First-principles data

Calculations on CH3NH2* → CH3NH* + H* on Ni(111) with rev-vdW-DF2 (remark: not checked against measurements) yield a reaction energy (each species adsorbed separately) of 0.04 eV.

With rev-vdW-DF2//r2SCAN+rVV10, we obtain for the reaction [C2H3O2]* + Ru(cymene)(chd) → [C2H3O2]Ru(cymene)* + chd (Ru(cymene)(chd) = (1,3-cyclohexadiene)(p-cymene)ruthenium) at a full inhibitor layer of acetic acid (bound by AcOH → C2H3O2* + ½ H2; 7.6 per nm²) on bare Ru(0001) slab (surface cell area 1.57 nm²) (remark: not checked against measurements; a spectator ligand has slipped on or left its metal) a reaction energy (from the separated reactants to the separated products) of 2.98 eV.

Calculations on the reaction N-H* + Ru(EtCp)(NC4H4) → N-Ru(NC4H4)* + EtCpH (Ru(EtCp)(NC4H4) = (ethylcyclopentadienyl)(pyrrolyl)ruthenium) on (3 NH2 + 1 NH3) per 4 top Al atoms on AlN(0001) (surface cell area 1.00 nm²) with rev-vdW-DF2//r2SCAN+rVV10 (remark: not checked against measurements; the polar slab has an unscreened field) yield a reaction energy (from the separated reactants to the adsorbed products) of -0.07 eV.

With HSE06-D3(BJ)//r2SCAN+rVV10, we obtain for the reaction Cl* + B2H6 → H* + B2H5Cl on Si(100)-(2×1):Cl with one Cl per dimer atom (surface cell area 1.18 nm²) (remark: not checked against measurements) a reaction energy (from the separated reactants to the adsorbed products) of 0.01 eV, a reaction energy (from the separated reactants to the separated products) of 0.32 eV and a desorption energy of the gaseous product of 0.31 eV.

Calculations on dissociation of adsorbed Al(CH3)F2 into adsorbed Al(CH3)F and an adsorbed F atom on Al-terminated γ-TiAl(110) with RPBE//rev-vdW-DF2 (remark: this method puts whole depositions too far uphill) yield a reaction energy (each species adsorbed separately) of 0.45 eV.

Calculations on the reaction Br* + H* → HBr(g) (recombinative desorption) at the two atoms of the upper terrace's last dimer (Ge-Br and Ge-H) on Si(001)-(2×1):H surface with SB steps of the rebonded type, bare only at the reaction site (4.73 nm² supercell) with HSE06-D3(BJ)//r2SCAN+rVV10 with a ωB97M-V cluster correction (remark: not checked against measurements) yield a reaction energy (to the separated products) of 2.43 eV, a reaction energy (to the adsorbed products, before desorption) of 2.05 eV and a desorption energy of the gaseous product of 0.38 eV.

With rev-vdW-DF2//r2SCAN+rVV10, we obtain for the reaction O-H* + Hf(NMe2)4 → O-Hf(NMe2)3* + HNMe2 (Hf(NMe2)4 = tetrakis(dimethylamido)hafnium) on hydroxylated wurtzite ZnO(0001), with 5.6 bridging OH per nm² (1.08 nm² cell) (remark: not checked against measurements; the polar slab has an unscreened field) a reaction energy (from the separated reactants to the adsorbed products) of -3.20 eV, a reaction energy (from the separated reactants to the separated products) of -2.45 eV, a reaction energy (from the separated reactants to the separated products, with the surface annealed) of -3.10 eV and a desorption energy of the gaseous product of 0.75 eV.

Calculations on the reaction B2* → 2 B* on Rh(211) with r2SCAN+rVV10//rev-vdW-DF2 (remark: not checked against measurements; the slab's lower magnetic state isn't used) yield a reaction energy (each species adsorbed separately) of -1.41 eV.

Calculations on the reaction RuCp2 → Ru(C5H5)* + C5H5* (RuCp2 = bis(cyclopentadienyl)ruthenium) on hydroxylated m-ZrO2(-111) surface (4.5 bridging OH/nm²) (surface cell area 1.33 nm²) with rev-vdW-DF2//r2SCAN+rVV10 (remark: not checked against measurements) yield a reaction energy (from the separated reactants to the adsorbed products, with the surface annealed) of 0.73 eV.

Calculations on the bond scission of adsorbed SiH3CH3 that gives CH3* and SiH3* on Si-terminated WSi2(112) with the tetragonal crystal structure with optB88-vdW//rev-vdW-DF2 (remark: not checked against measurements) yield a reaction energy (each species adsorbed separately) of -1.17 eV.

With rev-vdW-DF2, we obtain for the reaction CH2CHO* + O* → CH2CO* + OH* on Ir(111) (remark: not checked against measurements) a reaction energy (each species adsorbed separately) of -0.12 eV.

With rev-vdW-DF2, we obtain for Al(C2H5)I(ads) → Al(C2H5)(ads) + I(ads) on Al-terminated θ-phase CuAl2(001) (remark: this method puts whole depositions too far uphill) a reaction energy (each species adsorbed separately) of 0.16 eV.

With rev-vdW-DF2//r2SCAN+rVV10, we obtain for the reaction O-H* + HfCp2Cl2 → O-Hf(C5H5)2Cl* + HCl (HfCp2Cl2 = dichlorobis(cyclopentadienyl)hafnium) at a full inhibitor layer of acetic acid (bound by AcOH + OH* → C2H3O2* + H2O; 6.7 per nm²), less one molecule per cell, on amorphous HfO2 film surface with an areal OH density of 6.7/nm² (surface cell area 1.19 nm²) (remark: not checked against measurements; a surface atom is drawn up, over an unknown barrier; one patch of a glass that a learned potential made) a reaction energy (from the separated reactants to the adsorbed products) of 0.22 eV and a reaction energy (from the separated reactants to the separated products) of 0.50 eV.

Calculations on the reaction TiNI* + H* → TiN* + HI* on N/Ti-terminated TiN(100) with RPBE//rev-vdW-DF2 (remark: this method puts whole depositions too far uphill) yield a reaction energy (each species adsorbed separately) of 2.28 eV.

Calculations on Br atom transfer from adsorbed Al(C2H5)Br to the Al-terminated Al3Ti(110) surface, leaving Al(C2H5)* with rev-vdW-DF2 (remark: this method puts whole depositions too far uphill) yield a reaction energy (each species adsorbed separately) of 0.21 eV.

Calculations on the reaction [C4H9S]* + Hf(MeCp)2Me(OMe) → Me* + [C4H9S]Hf(MeCp)2(OMe)* (Hf(MeCp)2Me(OMe) = methoxo(methyl)bis(methylcyclopentadienyl)hafnium) at a full inhibitor layer of butanethiol (bound by BuSH → C4H9S* + ½ H2; 6.1 per nm²) on bare Cu(111) (1.48 nm² cell) with rev-vdW-DF2//r2SCAN+rVV10 (remark: not checked against measurements; a product has no bond to the surface, and might desorb; a surface atom is drawn up, over an unknown barrier) yield a reaction energy (from the separated reactants to the adsorbed products) of 1.00 eV.

Calculations on the reaction O-[C3H9Si]* + SiH2(NEt2)2 → O-SiH2(NEt2)* + [C3H9Si]NEt2 (SiH2(NEt2)2 = bis(diethylamino)silane) at a full inhibitor layer of (dimethylamino)trimethylsilane (bound by SiMe3(NMe2) + H* → SiC3H9* + C2H7N; 0.7 per nm²) on SiOCH model surface of methylated a-SiO2 (2.8 Si-CH3/nm², 1.4 OH/nm²) (surface cell area 1.45 nm²) with r2SCAN+rVV10 (remark: not checked against measurements; one patch of a glass that a learned potential made; the slab may have a lower form) yield a reaction energy (from the separated reactants to the adsorbed products) of -0.52 eV and a reaction energy (from the separated reactants to the separated products) of 0.06 eV.

With r2SCAN+rVV10//rev-vdW-DF2, we obtain for the MoSi2(110) surface step SiF4(a) → SiF3(a) + F(a) (tetragonal phase, Mo/Si-terminated) (remark: not checked against measurements) a reaction energy (each species adsorbed separately) of -0.33 eV.

With rev-vdW-DF2, we obtain for the reaction SiH* → H* + Si* on Mo(110) precovered with 10.7 O per nm² (1.12 nm² cell) (remark: not checked against measurements; the layer rearranges into a lower form than its reference; the layer has a lower arrangement that the search missed) a reaction energy (each species adsorbed separately) of 0.10 eV.

Calculations on the reaction Mo(MeCp)(CO)2(NO) → O* + C8H7MoNO2* (Mo(MeCp)(CO)2(NO) = dicarbonyl(methylcyclopentadienyl)(nitrosyl)molybdenum) at a full inhibitor layer of bis(dimethylamino)dimethylsilane (bound by SiMe2(NMe2)2 → SiC4H12N* + C2H6N*; 1.3 per nm²), less one molecule per cell, on bare W(110) (1.48 nm² cell) with r2SCAN+rVV10 (remark: not checked against measurements) yield a reaction energy (from the separated reactants to the adsorbed products) of -10.98 eV.

With RPBE//rev-vdW-DF2, we obtain for SiI3N(C(CH3)(NCH(CH3)2))(CH(CH3)2)* → iPr-amd* + SiI3* on the Si-terminated NiSi2(111) surface (iPr-amd: N,N'-diisopropylacetamidinate) (remark: not checked against measurements; a lower, chelated state may have been missed) a reaction energy (each species adsorbed separately) of -1.08 eV.

With r2SCAN+rVV10//rev-vdW-DF2, we obtain for the reaction SiBr2I* → SiBr2* + I* on Si-terminated TaSi2(10-12) (remark: not checked against measurements; the surface itself rearranges) a reaction energy (each species adsorbed separately) of -0.42 eV.

With rev-vdW-DF2, we obtain for SiF3I* dissociation to SiF2I* + F* over the Ru/Si-terminated CsCl-type RuSi(110) slab (remark: not checked against measurements) a reaction energy (each species adsorbed separately) of -0.78 eV.

With RPBE//rev-vdW-DF2, we obtain for the reaction Ir(Me-amd)* → Ir(CH3NC(CH2)NCH3)* + H* on Si-terminated IrSi(011) (axes b < a < c) (Me-amd: N,N'-dimethylacetamidinate) (remark: this method puts whole depositions too far uphill) a reaction energy (each species adsorbed separately) of 0.56 eV.